DFT results

compound  space group  functional  volume [Å³/atom]
monoclinic LaFeSnO5  C2/c, No. 15  r2SCAN+U+rVV10  13.6